DFT results

B3LYP-D4/C-PCM with no outer waters predicts that the monocation [Al(C$_5$H$_8$NO$_4$)(OH)(H$_2$O)$_4$]⁺ in water solution (octahedral, singlet, ligand bound by 1 carboxyl O, protonated at amine N; ligand, in any protonation state: L-glutamate) has a harmonic frequency of the highest-energy normal mode of 3849 1/cm.

HSE06 predicts that a B interstitial (B$_\text{i}$) in monoclinic HfO$_2$ in P2$_1$/c (spin magnetic moments of 0 and 1 μB in charge states +3 and +2, respectively, metastable in charge state +3) (remark: one charge is never the lowest (negative U); the host also self-traps holes; such values missed their lab check) has an emission FWHM at 0 K for hole capture in charge state +2 of 0.70 eV.